First-principles data

compound & symmetry & functional & result \\
\hline
RaSi$_{6}$ON$_{8}$ & Imm2 & r²SCAN+SOC & valence-band spin splitting Δ$_{v}$ 2 meV; valence-band spin-splitting strength α$_{v}$ 0.07 eV Å; conduction-electron spin splitting 1 meV; spin-splitting strength α in the conduction band 0.10 eV Å \\
Mg$_{4}$NiAg$_{3}$ & P4/mmm & r2SCAN meta-GGA & unscreened Drude plasma energy 7.31 eV; lowest principal unscreened plasma frequency 6.69 eV; energy of the lowest plasmon mode 8.95 eV; plasmonic quality factor −ε$_{1}$/ε$_{2}$ at 633 nm 0.61; solar-weighted absorptance of an optically thick sample 22 %; visible light transmittance of a 10 nm film 22 % \\
Li3CePu2Se6 & C2/m & HSE06 hybrid DFT & calculated band-gap energy 2.46 eV \\
LiAgIn$_{2}$Se$_{4}$ & I$\bar{4}$ & r²SCAN+rVV10 & electron band mass 0.17 mₑ \\